First-principles data

formula	symmetry	functional	remark	magnetization M [μ_B/atom]
monoclinic yttrium hafnium nitride YHf4N6	No. 12	DFT (r2SCAN)	-	0.00
ZrMn4Al8	I4/mmm	DFT (r2SCAN)	-	0.74
orthorhombic Gd(CN2)F	No. 63	DFT (r2SCAN)	-	0.00
ZrGe2	Fddd	DFT (r2SCAN)	-	0.00
tetragonal Ga4SnSb2Se	No. 121	HSEsol	-	0.00
CuBC4N4	P-43m	hybrid DFT (HSE06)	-	0.00
orthorhombic scandium copper nitride Sc3CuN	No. 74	DFT (r2SCAN)	-	0.00
orthorhombic scandium silicide Sc2Si	No. 62	DFT (r2SCAN)	-	0.61
Li3Pd3Be2	P-62m	DFT (r2SCAN)	-	0.00
tetragonal magnesium vanadium oxide Mg4VO5	No. 87	r²SCAN+U	-	0.00
BaMg9In3	C2/m	DFT (r2SCAN)	-	0.00
monoclinic yttrium zirconium nitride YZr4N5	No. 12	DFT (r2SCAN)	-	0.00
tetragonal sodium aluminum telluride NaAlTe2	No. 122	hybrid DFT (HSE06)	-	0.00
YPdAg2	Pmmn	DFT (r2SCAN)	-	0.00
Na12Co4GeO4(CO3)4(PO4)3	P1	r²SCAN+U	the magnetic order is undecided	0.02
tetragonal sodium zirconium sulfide Na4ZrS4	No. 137	r²SCAN+rVV10	-	0.00
SrPt4Bi12	Im-3	r²SCAN+rVV10	-	0.00
triclinic FeAl7Si8O28	No. 1	DFT (r2SCAN)	the magnetic order is undecided	0.11
L12 AgAu3	-	r²SCAN+rVV10	-	0.00
KCu2NbSe4	Ama2	DFT (r2SCAN)	-	0.00
tetragonal lead tin tungsten telluride Pb4Sn11WTe16	No. 139	r²SCAN+rVV10	the magnetic order is undecided	0.12
monoclinic Rb4PrBi(IO3)10	No. 5	DFT (r2SCAN)	4f moments left out	0.00
tetragonal hafnium niobium silicide Hf5NbSi4	No. 83	DFT (r2SCAN)	-	0.00
HfTa3C4	P2/c	DFT (r2SCAN)	-	0.00
tetragonal magnesium manganese oxide MgMn5O8	No. 119	r²SCAN+U	the magnetic order is undecided	0.36
monoclinic Sn3GeO5	No. 4	r²SCANh	-	0.00
monoclinic nickel zinc boride Ni2ZnB	No. 12	r²SCAN+rVV10	-	0.00
MgHf2O5	Cmcm	DFT (r2SCAN)	-	0.00
Co8(BO4)(PO4)3F4	P1	r²SCAN+U	-	0.00
hexagonal RbCo2Al9 intermetallic	No. 191	DFT (r2SCAN)	-	0.00
orthorhombic Sr2La2CoFeO8	No. 65	DFT (r2SCAN)	-	0.00
rock-salt ScSb	-	DFT-PBEsol	-	0.00